{"compound": "Cd4SSeTe2", "space_group": "P-4m2", "method": "DFT-r2SCAN", "remark": "doubtful: it includes the strain energy of another functional's geometry", "heat of formation [eV atom⁻¹]": -0.6}
{"compound": "PbHgSe2", "space_group": "P-4m2", "method": "DFT-r2SCAN", "heat of formation [eV atom⁻¹]": -0.3}
{"compound": "In5Pd", "space_group": "P4/mmm", "method": "PET-OMat-S (machine-learned potential)", "heat of formation [eV atom⁻¹]": -0.2}
{"compound": "SnAuPd", "space_group": "F-43m", "method": "SevenNet-0 (machine-learned potential)", "heat of formation [eV atom⁻¹]": -0.2}
{"compound": "PbFeTeO6", "space_group": "P-31m", "method": "DFT-r2SCAN", "heat of formation [eV atom⁻¹]": -1.2}
{"compound": "Ti2ZnTe4", "space_group": "C2/m", "method": "optB88-vdW", "remark": "doubtful: it includes the strain energy of another functional's geometry", "heat of formation [eV atom⁻¹]": -0.6}
{"compound": "Sn2ZrHfO8", "space_group": "Pm", "method": "DFT (LDA)", "remark": "doubtful: it includes the strain energy of another functional's geometry", "heat of formation [eV atom⁻¹]": -2.9}
{"compound": "CdLi2SiTe4", "space_group": "I-42m", "method": "DFT-HSE06", "heat of formation [eV atom⁻¹]": -0.6}
{"compound": "AlInTe2", "space_group": "I4/mcm", "method": "optB86b-vdW", "remark": "doubtful: it includes the strain energy of another functional's geometry", "heat of formation [eV atom⁻¹]": -0.4}
{"compound": "PbCa2I6", "space_group": "P-31m", "method": "rev-vdW-DF2", "heat of formation [eV atom⁻¹]": -1.6}
{"compound": "NbNa3Se2Te2", "space_group": "Fmm2", "method": "r2SCAN+rVV10+SOC", "heat of formation [eV atom⁻¹]": -1.0}
{"compound": "TlGeTe3", "space_group": "P-31m", "method": "vdW-DF2", "remark": "doubtful: it includes the strain energy of another functional's geometry", "heat of formation [eV atom⁻¹]": 0.1}
{"compound": "Al7NiPt2Ru4", "space_group": "C2/m", "method": "DFT-HSE06", "remark": "doubtful: it includes the strain energy of another functional's geometry", "heat of formation [eV atom⁻¹]": -1.0}
{"compound": "NbSrSb2", "space_group": "R-3m", "method": "RPA@r2SCAN", "heat of formation [eV atom⁻¹]": -0.5}
{"compound": "Nb2K3S11", "space_group": "C2/c", "method": "DFT-r2SCAN", "remark": "doubtful: it includes the strain energy of another functional's geometry", "heat of formation [eV atom⁻¹]": -1.0}
{"compound": "PbGe6Se3Te4", "space_group": "R3m", "method": "r2SCAN+rVV10", "heat of formation [eV atom⁻¹]": -0.1}